Crystal  Symmetry  System  Method  Result
BaSr2CaSe4  P2/m  -  DFT-PBEsol  εs 13.4
ScZrN2  P4/mmm, tetragonal  under uniaxial strain of -1.5% in the [110] direction  optPBE-vdW  N(E) within ~0.2 eV of EF 0.228 states/eV per atom; average band velocity magnitude at EF 8.511 10⁵ m/s; energy relative to the unstrained structure 3.965 meV per atom; uniaxial stress σ (positive in tension) -7.087 GPa
CaPdGa2Pb  I4mm, tetragonal  -  PET-OMat-S (machine-learned potential)  E_form -0.46 eV per atom
Cd4Hg3S6Se  R3m  at 4 GPa  optB88-vdW  computed energy gap 0.00 eV